First-principles data

## BaMg₂PtAg (space group I4mm)
r²SCAN results
theoretical E_gap with SO coupling: 0.00 eV